Calculated properties

| Formula | Space group | System | Method | Remark | Result | measured |
|---|---|---|---|---|---|---|
| Cu$_3$O$_{19}$Ta$_7$ | C2, No. 5 | temperature: 300 | r2SCAN+U | - | lattice thermal conductivity in its best direction at 300 K by the Boltzmann equation in r2SCAN+U 2.60 W/(m K); mean lattice thermal conductivity with one isotope of each element at 300 K by the Boltzmann equation in r2SCAN+U 2.38 W/(m K); share of the heat-carrying phonons' scattering that is by four-phonon collisions at 300 K by the Boltzmann equation in r2SCAN+U 17.1 %; free path beyond which half of the heat is carried at 300 K by the Boltzmann equation in r2SCAN+U 4.1 nm; lattice thermal conductivity along a at 300 K by the Boltzmann equation in r2SCAN+U 2.37 W/(m K); lattice thermal conductivity along b at 300 K by the Boltzmann equation in r2SCAN+U 2.31 W/(m K) | - |
| B$_2$InMoO$_6$ | R$\bar{3}$, No. 148 | temperature: 300 | r2SCAN+U | without scattering by spins | lattice thermal conductivity in its best direction at 300 K by the Boltzmann equation in r2SCAN+U 21.77 W/(m K); mean lattice thermal conductivity with one isotope of each element at 300 K by the Boltzmann equation in r2SCAN+U 21.17 W/(m K); lattice thermal conductivity along a at 300 K by the Boltzmann equation in r2SCAN+U 21.77 W/(m K); lattice thermal conductivity along b at 300 K by the Boltzmann equation in r2SCAN+U 21.77 W/(m K); lattice thermal conductivity along c at 300 K by the Boltzmann equation in r2SCAN+U 18.23 W/(m K) | - |
| molybdenum sesquioxide (Mo$_2$O$_3$) | R$\bar{3}$c, No. 167 | temperature: 300 | r2SCAN+U | without scattering by spins | lattice thermal conductivity in its best direction at 300 K by the Boltzmann equation in r2SCAN+U 41.17 W/(m K); mean lattice thermal conductivity with one isotope of each element at 300 K by the Boltzmann equation in r2SCAN+U 31.42 W/(m K); lattice thermal conductivity along a at 300 K by the Boltzmann equation in r2SCAN+U 24.43 W/(m K); lattice thermal conductivity along b at 300 K by the Boltzmann equation in r2SCAN+U 24.43 W/(m K); lattice thermal conductivity along c at 300 K by the Boltzmann equation in r2SCAN+U 41.17 W/(m K) | - |
| vanadyl arsenate (VO(AsO$_4$)) | C2, No. 5 | temperature: 300 | r2SCAN+U | - | lattice thermal conductivity in its best direction at 300 K by the Boltzmann equation in r2SCAN+U 7.25 W/(m K); mean lattice thermal conductivity with one isotope of each element at 300 K by the Boltzmann equation in r2SCAN+U 5.42 W/(m K); share of the heat-carrying phonons' scattering that is by four-phonon collisions at 300 K by the Boltzmann equation in r2SCAN+U 9.7 %; free path beyond which half of the heat is carried at 300 K by the Boltzmann equation in r2SCAN+U 32.7 nm; lattice thermal conductivity along a at 300 K by the Boltzmann equation in r2SCAN+U 6.97 W/(m K); lattice thermal conductivity along b at 300 K by the Boltzmann equation in r2SCAN+U 2.08 W/(m K) | - |
| copper(II) tantalate (CuTa$_2$O$_6$) | Pbcn, No. 60 | temperature: 300 | r2SCAN+U | without scattering by spins | lattice thermal conductivity in its best direction at 300 K by the Boltzmann equation in r2SCAN+U 5.77 W/(m K); mean lattice thermal conductivity with one isotope of each element at 300 K by the Boltzmann equation in r2SCAN+U 4.98 W/(m K); lattice thermal conductivity along a at 300 K by the Boltzmann equation in r2SCAN+U 3.47 W/(m K); lattice thermal conductivity along b at 300 K by the Boltzmann equation in r2SCAN+U 5.77 W/(m K); lattice thermal conductivity along c at 300 K by the Boltzmann equation in r2SCAN+U 5.59 W/(m K) | - |
| NiSnO3 | R3c | temperature: 300 | r2SCAN+U | without scattering by spins | lattice thermal conductivity in its best direction at 300 K by the Boltzmann equation in r2SCAN+U 21.66 W/(m K); mean lattice thermal conductivity with one isotope of each element at 300 K by the Boltzmann equation in r2SCAN+U 20.06 W/(m K); lattice thermal conductivity along a at 300 K by the Boltzmann equation in r2SCAN+U 18.58 W/(m K); lattice thermal conductivity along b at 300 K by the Boltzmann equation in r2SCAN+U 18.58 W/(m K); lattice thermal conductivity along c at 300 K by the Boltzmann equation in r2SCAN+U 21.66 W/(m K) | - |
| CdFe$_4$MnO$_8$ | F$\bar{4}$3m, No. 216 | temperature: 300, grain: 50 | r2SCAN+U | without scattering by spins | lattice thermal conductivity in its best direction at 300 K by the Boltzmann equation in r2SCAN+U 10.20 W/(m K); mean lattice thermal conductivity with one isotope of each element at 300 K by the Boltzmann equation in r2SCAN+U 10.32 W/(m K); lattice thermal conductivity along a at 300 K by the Boltzmann equation in r2SCAN+U 10.20 W/(m K); lattice thermal conductivity along b at 300 K by the Boltzmann equation in r2SCAN+U 10.20 W/(m K); lattice thermal conductivity along c at 300 K by the Boltzmann equation in r2SCAN+U 10.20 W/(m K) | - |
| Ag$_3$CoMnNiO$_6$ | C2, No. 5 | temperature: 300 | r2SCAN+U | without scattering by spins | lattice thermal conductivity in its best direction at 300 K by the Boltzmann equation in r2SCAN+U 32.57 W/(m K); mean lattice thermal conductivity with one isotope of each element at 300 K by the Boltzmann equation in r2SCAN+U 27.67 W/(m K); lattice thermal conductivity along a at 300 K by the Boltzmann equation in r2SCAN+U 25.28 W/(m K); lattice thermal conductivity along b at 300 K by the Boltzmann equation in r2SCAN+U 23.45 W/(m K); lattice thermal conductivity along c at 300 K by the Boltzmann equation in r2SCAN+U 31.89 W/(m K) | - |
| MoO$_4$W | Cmmm, No. 65 | temperature: 300 | r2SCAN+U | without scattering by spins | lattice thermal conductivity in its best direction at 300 K by the Boltzmann equation in r2SCAN+U 67.92 W/(m K); mean lattice thermal conductivity with one isotope of each element at 300 K by the Boltzmann equation in r2SCAN+U 41.81 W/(m K); lattice thermal conductivity along a at 300 K by the Boltzmann equation in r2SCAN+U 25.39 W/(m K); lattice thermal conductivity along b at 300 K by the Boltzmann equation in r2SCAN+U 28.24 W/(m K); lattice thermal conductivity along c at 300 K by the Boltzmann equation in r2SCAN+U 67.92 W/(m K) | - |
| Cu$_3$O$_6$W | Pa$\bar{3}$, No. 205 | temperature: 300 | r2SCAN+U | without scattering by spins | lattice thermal conductivity in its best direction at 300 K by the Boltzmann equation in r2SCAN+U 1.56 W/(m K); mean lattice thermal conductivity with one isotope of each element at 300 K by the Boltzmann equation in r2SCAN+U 1.56 W/(m K); lattice thermal conductivity along a at 300 K by the Boltzmann equation in r2SCAN+U 1.56 W/(m K); lattice thermal conductivity along b at 300 K by the Boltzmann equation in r2SCAN+U 1.56 W/(m K); lattice thermal conductivity along c at 300 K by the Boltzmann equation in r2SCAN+U 1.56 W/(m K) | - |
| ζ-V2O5 | C2/m | temperature: 300 | r2SCAN+U | - | lattice thermal conductivity in its best direction at 300 K by the Boltzmann equation in r2SCAN+U 8.48 W/(m K); share of the heat-carrying phonons' scattering that is by four-phonon collisions at 300 K by the Boltzmann equation in r2SCAN+U 12.9 %; free path beyond which half of the heat is carried at 300 K by the Boltzmann equation in r2SCAN+U 28.6 nm; lattice thermal conductivity along a at 300 K by the Boltzmann equation in r2SCAN+U 3.02 W/(m K); lattice thermal conductivity along b at 300 K by the Boltzmann equation in r2SCAN+U 8.48 W/(m K); lattice thermal conductivity along c at 300 K by the Boltzmann equation in r2SCAN+U 4.37 W/(m K) | V2O5 (Pmmn): thermal conductivity = 4.4 W/(m K) (298 K) |
| Cr$_3$CsNi$_2$O$_{12}$Rb | P2$_1$3, No. 198 | temperature: 300 | r2SCAN+U | without scattering by spins | lattice thermal conductivity in its best direction at 300 K by the Boltzmann equation in r2SCAN+U 1.04 W/(m K); mean lattice thermal conductivity with one isotope of each element at 300 K by the Boltzmann equation in r2SCAN+U 1.04 W/(m K); lattice thermal conductivity along a at 300 K by the Boltzmann equation in r2SCAN+U 1.04 W/(m K); lattice thermal conductivity along b at 300 K by the Boltzmann equation in r2SCAN+U 1.04 W/(m K); lattice thermal conductivity along c at 300 K by the Boltzmann equation in r2SCAN+U 1.04 W/(m K) | - |
| tetragonal O$_3$PbV | - | temperature: 300 | r2SCAN+U | without scattering by spins | lattice thermal conductivity in its best direction at 300 K by the Boltzmann equation in r2SCAN+U 13.38 W/(m K); mean lattice thermal conductivity with one isotope of each element at 300 K by the Boltzmann equation in r2SCAN+U 11.55 W/(m K); lattice thermal conductivity along a at 300 K by the Boltzmann equation in r2SCAN+U 13.38 W/(m K); lattice thermal conductivity along b at 300 K by the Boltzmann equation in r2SCAN+U 13.38 W/(m K); lattice thermal conductivity along c at 300 K by the Boltzmann equation in r2SCAN+U 7.79 W/(m K) | - |
| potassium cuprate(III) (KCuO$_2$) | Cmcm, No. 63 | temperature: 300 | r2SCAN+U | - | lattice thermal conductivity in its best direction at 300 K by the Boltzmann equation in r2SCAN+U 13.32 W/(m K); mean lattice thermal conductivity with one isotope of each element at 300 K by the Boltzmann equation in r2SCAN+U 6.34 W/(m K); share of the heat-carrying phonons' scattering that is by four-phonon collisions at 300 K by the Boltzmann equation in r2SCAN+U 14.8 %; free path beyond which half of the heat is carried at 300 K by the Boltzmann equation in r2SCAN+U 8.3 nm; lattice thermal conductivity along a at 300 K by the Boltzmann equation in r2SCAN+U 2.09 W/(m K); lattice thermal conductivity along b at 300 K by the Boltzmann equation in r2SCAN+U 3.36 W/(m K) | - |
| O$_4$PtTi | I4$_1$md, No. 109 | temperature: 300 | r2SCAN+U | - | lattice thermal conductivity in its best direction at 300 K by the Boltzmann equation in r2SCAN+U 21.18 W/(m K); mean lattice thermal conductivity with one isotope of each element at 300 K by the Boltzmann equation in r2SCAN+U 18.31 W/(m K); share of the heat-carrying phonons' scattering that is by four-phonon collisions at 300 K by the Boltzmann equation in r2SCAN+U 4.8 %; free path beyond which half of the heat is carried at 300 K by the Boltzmann equation in r2SCAN+U 72.8 nm; lattice thermal conductivity along a at 300 K by the Boltzmann equation in r2SCAN+U 16.75 W/(m K); lattice thermal conductivity along b at 300 K by the Boltzmann equation in r2SCAN+U 16.75 W/(m K) | - |
| NiO2 | Fd-3m | temperature: 300 | r2SCAN+U | - | lattice thermal conductivity in its best direction at 300 K by the Boltzmann equation in r2SCAN+U 95.99 W/(m K); mean lattice thermal conductivity with one isotope of each element at 300 K by the Boltzmann equation in r2SCAN+U 106.63 W/(m K); share of the heat-carrying phonons' scattering that is by four-phonon collisions at 300 K by the Boltzmann equation in r2SCAN+U 2.0 %; free path beyond which half of the heat is carried at 300 K by the Boltzmann equation in r2SCAN+U 198.7 nm; lattice thermal conductivity along a at 300 K by the Boltzmann equation in r2SCAN+U 95.99 W/(m K); lattice thermal conductivity along b at 300 K by the Boltzmann equation in r2SCAN+U 95.99 W/(m K) | - |
| BaMoO4 | P21/c | temperature: 300, grain: 10 | r2SCAN+U | - | lattice thermal conductivity in its best direction at 300 K by the Boltzmann equation in r2SCAN+U 1.33 W/(m K); mean lattice thermal conductivity with one isotope of each element at 300 K by the Boltzmann equation in r2SCAN+U 1.01 W/(m K); share of the heat-carrying phonons' scattering that is by four-phonon collisions at 300 K by the Boltzmann equation in r2SCAN+U 23.3 %; free path beyond which half of the heat is carried at 300 K by the Boltzmann equation in r2SCAN+U 9.4 nm; lattice thermal conductivity along a at 300 K by the Boltzmann equation in r2SCAN+U 0.79 W/(m K); lattice thermal conductivity along b at 300 K by the Boltzmann equation in r2SCAN+U 1.33 W/(m K) | - |
| HgNiO2 | R-3m | temperature: 300 | r2SCAN+U | without scattering by spins | lattice thermal conductivity in its best direction at 300 K by the Boltzmann equation in r2SCAN+U 29.52 W/(m K); mean lattice thermal conductivity with one isotope of each element at 300 K by the Boltzmann equation in r2SCAN+U 21.78 W/(m K); lattice thermal conductivity along a at 300 K by the Boltzmann equation in r2SCAN+U 17.15 W/(m K); lattice thermal conductivity along b at 300 K by the Boltzmann equation in r2SCAN+U 17.15 W/(m K); lattice thermal conductivity along c at 300 K by the Boltzmann equation in r2SCAN+U 29.52 W/(m K) | - |
| FeSbO4 | I41md | temperature: 300 | r2SCAN+U | without scattering by spins | lattice thermal conductivity in its best direction at 300 K by the Boltzmann equation in r2SCAN+U 24.13 W/(m K); mean lattice thermal conductivity with one isotope of each element at 300 K by the Boltzmann equation in r2SCAN+U 22.44 W/(m K); lattice thermal conductivity along a at 300 K by the Boltzmann equation in r2SCAN+U 21.42 W/(m K); lattice thermal conductivity along b at 300 K by the Boltzmann equation in r2SCAN+U 21.42 W/(m K); lattice thermal conductivity along c at 300 K by the Boltzmann equation in r2SCAN+U 24.13 W/(m K) | - |
| sodium cuprate(III) (NaCuO$_2$) | C2/m, No. 12 | temperature: 300 | r2SCAN+U | - | lattice thermal conductivity in its best direction at 300 K by the Boltzmann equation in r2SCAN+U 41.26 W/(m K); mean lattice thermal conductivity with one isotope of each element at 300 K by the Boltzmann equation in r2SCAN+U 19.19 W/(m K); share of the heat-carrying phonons' scattering that is by four-phonon collisions at 300 K by the Boltzmann equation in r2SCAN+U 13.5 %; free path beyond which half of the heat is carried at 300 K by the Boltzmann equation in r2SCAN+U 25.6 nm; lattice thermal conductivity along a at 300 K by the Boltzmann equation in r2SCAN+U 6.06 W/(m K); lattice thermal conductivity along b at 300 K by the Boltzmann equation in r2SCAN+U 41.26 W/(m K) | - |
| cesium trivanadate (CsV$_3$O$_8$) | P2$_1$/m, No. 11 | temperature: 300 | r2SCAN+U | - | lattice thermal conductivity in its best direction at 300 K by the Boltzmann equation in r2SCAN+U 2.10 W/(m K); mean lattice thermal conductivity with one isotope of each element at 300 K by the Boltzmann equation in r2SCAN+U 1.62 W/(m K); share of the heat-carrying phonons' scattering that is by four-phonon collisions at 300 K by the Boltzmann equation in r2SCAN+U 8.6 %; free path beyond which half of the heat is carried at 300 K by the Boltzmann equation in r2SCAN+U 6.8 nm; lattice thermal conductivity along a at 300 K by the Boltzmann equation in r2SCAN+U 2.09 W/(m K); lattice thermal conductivity along b at 300 K by the Boltzmann equation in r2SCAN+U 1.93 W/(m K) | - |
| layered perovskite lanthanum dititanate | P2$_1$, No. 4 | temperature: 300 | r2SCAN+U | - | lattice thermal conductivity in its best direction at 300 K by the Boltzmann equation in r2SCAN+U 2.42 W/(m K); mean lattice thermal conductivity with one isotope of each element at 300 K by the Boltzmann equation in r2SCAN+U 1.95 W/(m K); share of the heat-carrying phonons' scattering that is by four-phonon collisions at 300 K by the Boltzmann equation in r2SCAN+U 8.9 %; free path beyond which half of the heat is carried at 300 K by the Boltzmann equation in r2SCAN+U 11.5 nm; lattice thermal conductivity along a at 300 K by the Boltzmann equation in r2SCAN+U 2.42 W/(m K); lattice thermal conductivity along b at 300 K by the Boltzmann equation in r2SCAN+U 2.20 W/(m K) | - |
| lead(II) molybdate (PbMoO$_4$) | P2$_1$/c, No. 14 | temperature: 300 | r2SCAN+U | - | lattice thermal conductivity in its best direction at 300 K by the Boltzmann equation in r2SCAN+U 0.86 W/(m K); mean lattice thermal conductivity with one isotope of each element at 300 K by the Boltzmann equation in r2SCAN+U 0.71 W/(m K); share of the heat-carrying phonons' scattering that is by four-phonon collisions at 300 K by the Boltzmann equation in r2SCAN+U 19.5 %; free path beyond which half of the heat is carried at 300 K by the Boltzmann equation in r2SCAN+U 0.9 nm; lattice thermal conductivity along a at 300 K by the Boltzmann equation in r2SCAN+U 0.54 W/(m K); lattice thermal conductivity along b at 300 K by the Boltzmann equation in r2SCAN+U 0.86 W/(m K) | PbMoO4 (I41/a): thermal conductivity = 1.5 W/(m K) (same along a and c) |
| O$_8$W$_3$Zr | P3m1, No. 156 | temperature: 300 | r2SCAN+U | - | lattice thermal conductivity in its best direction at 300 K by the Boltzmann equation in r2SCAN+U 15.25 W/(m K); mean lattice thermal conductivity with one isotope of each element at 300 K by the Boltzmann equation in r2SCAN+U 13.33 W/(m K); share of the heat-carrying phonons' scattering that is by four-phonon collisions at 300 K by the Boltzmann equation in r2SCAN+U 2.3 %; free path beyond which half of the heat is carried at 300 K by the Boltzmann equation in r2SCAN+U 80.1 nm; lattice thermal conductivity along a at 300 K by the Boltzmann equation in r2SCAN+U 15.25 W/(m K); lattice thermal conductivity along b at 300 K by the Boltzmann equation in r2SCAN+U 15.25 W/(m K) | - |